At the RPBE level, substitutional P on Mo sites at the MoSi2(110)/TaN(0001) interface (tetragonal MoSi2, N-terminated WC-type TaN) (Γ = 1/0.71 atoms/nm², 4:9 interface supercell, twisted by 0.1°, TaN lattice strained 2.8% and 2.5%) (remark: the same calculation in r2SCAN missed its lab check; an idealized interface, with no sites tried inside the TaN; the fracture surfaces are metastable) shows a free-surface minus interface segregation energy per solute atom (Rice-Wang, negative = embrittling), with the solute on the MoSi2 fracture surface of -2.25 eV.
At the optB88-vdW//rev-vdW-DF2 level, the surface reaction AlH(CH3)2* → Al(CH3)2* + H* over NiAl(110) (Al/Ni termination) at an iPr-dad coverage of 1.2 per nm² (1.64 nm² cell, iPr-dad: 1,4-diisopropyl-1,4-diazabutadiene) (remark: the same calculation in rev-vdW-DF2 missed its lab check on clean surfaces' barriers; the clean surface's cell may differ in width) shows a transition-state destabilization relative to the clean surface, both energies referenced to the gas (positive = less stable) of -0.14 eV.
According to DD-r2SCAN, the N interstitial in ZrHfO4 (Pc) (M_tot = 0 μ_B at q = +3, M_tot = 1 μ_B at q = +2, metastable state at q = +2) (remark: such values missed their lab check) has a vertical emission energy for radiative capture of an electron by the defect in charge state +3 of 0.49 eV.
According to transition-state theory on RPBE with PBEsol's prefactor, an isolated Zr adatom at the B-type step (triangular microfacet) on Rh(111) (remark: the same calculation in r2SCAN+rVV10 missed its lab check on barriers) has a rate constant k(25 °C) per path for hops along the step's lower edge of 2.6e+07 s⁻¹, a rate constant k(100 °C) per path for hops along the step's lower edge of 2.3e+08 s⁻¹, a rate constant k(250 °C) per path for hops along the step's lower edge of 2.9e+09 s⁻¹ and a rate constant k(400 °C) per path for hops along the step's lower edge of 1.1e+10 s⁻¹.
According to rev-vdW-DF2//r2SCAN+rVV10, the ligand transfer F* + HCOOH → HCOO* + HF, which hands HCOO to a top In atom (originally bonded to 3 O and 3 F) on fluorinated (111) facet of bixbyite In2O3 carrying 3.4 F per square nanometre (A = 1.78 nm² per surface cell) (remark: not checked against measurements; the ligand ends on another atom) has a reaction energy at infinite separation of both reactants and products of -0.40 eV.
According to r2SCAN ΔSCF on r2SCAN+rVV10 geometries, a surface Cu atom (bonded to H and O, and to 2 Si of the adsorbate; 0.1 Å below the adsorbate-free surface's top heavy atom) beside reacted Si2H6 (split into SiH3 (on Cu and O) and SiH3 (on Cu)) on bare Cu2O(111) surface (coverage = 0.81/nm2) (remark: its lab check passed, but had no case like this; another termination may be more stable; the surface is metastable, as it has a lower form; includes a rearrangement of the slab; its calibration, in a metal, may not carry over; other products may be lower; less sure for a transition metal in a compound) has a BE(Cu 2p3/2) relative to E_vac of the surface prior to adsorption (single-line experimental calibration) of 938.34 eV.
At the PBEsol on r2SCAN geometries level, cadmium impurity atoms dissolved in NiSi2 (Fm-3m) (chemical potentials bounded by the elemental phases or spontaneous vacancy formation, competing compounds not considered) (remark: the same calculation in r2SCAN missed its lab check; this route is in doubt) shows an equilibrium activation energy Q for diffusion via Si vacancies in the Ni-rich limit, measured from its lowest-energy site of 1.32 eV and a Si-rich equilibrium activation enthalpy of diffusion via V_Si, with its most stable site as the zero of energy of 2.00 eV.
At the DD-r2SCAN level, a Cu substitutional on Zn in sphalerite ZnSe (total magnetic moment 1 μB for q = 0 and 0 μB for q = -1) (remark: such values missed their lab check) shows a Franck–Condon shift dFC in charge state 0, from the geometry of charge state -1 of 0.19 eV, a Huang–Rhys S of the final charge state 0 after a vertical transition at the geometry of charge state -1 of 11, an effective harmonic phonon energy of the q = 0 potential energy curve in the 0/-1 configuration coordinate diagram of 14 meV, a Franck–Condon shift dFC in charge state -1, from the geometry of charge state 0 of 0.21 eV, a Huang–Rhys S of the final charge state -1 after a vertical transition at the geometry of charge state 0 of 12 and an effective harmonic phonon energy of the q = -1 potential energy curve in the 0/-1 configuration coordinate diagram of 15 meV.
According to r2SCAN+rVV10, the etch step F2(g) → F (on a further Si) + F (on the site's neighbour Si), with none of the surface's bonds parted (the first reaction of F2 near the Si-Si back bond of (*Si)2(*SiH)SiH; doped with P; P in place of a subsurface Si, two bonds from the site) on Si(100)-(2×1), with one H on each dimer atom (1.18 nm² cell) (remark: this method missed its lab check on barriers; another bond may react more easily; for very heavy doping, and the dopant's effect is uncertain by about 0.1 eV; no saddle was found) has an energy barrier measured from the path's initial state of 0.00 eV.
According to PBEsol, an isolated Fe adatom at the B-type step (triangular microfacet) on Ti(0001) (remark: the adatom is metastable, as it's lower once it enters or rearranges the surface; functionals disagree on its spin) has an energy at the lower step edge relative to the terrace of -0.763 eV.
According to r2SCAN+rVV10//rev-vdW-DF2, the reaction MoH2Cp2* → MoHCp2* + H* on Si-terminated tetragonal MoSi2(112) precovered with 4.8 CH3 per nm² (1.65 nm² cell) (remark: the same calculation in rev-vdW-DF2 missed its lab check on clean surfaces' barriers; the surface itself rearranges; the layer rearranges into a higher form than its reference, and a lower one may exist; the clean surface was searched harder than the layer; it binds differently on the clean surface) has a transition-state destabilization relative to the clean surface, both energies referenced to the gas (positive = less stable) of 1.33 eV.
At the r2SCAN level, an O atom (bonded to 1 In and 3 Zn; 2.54 Å from the defect) at an O vacancy holding two H (charge 0; as two H on metals; the missing O was bonded to 2 In and 2 Zn; nearest metals In at 2.0 Å, Zn at 2.0 Å, Zn at 2.2 Å, In at 2.7 Å and Ga at 3.3 Å) in amorphous InGaZnO4 generated with a cooling rate of 3 K/ps (remark: such values missed their lab check; a learned potential made the glass) shows a ¹⁷O C_Q of -3.29 MHz and an electric-field-gradient (EFG) asymmetry η of 0.68.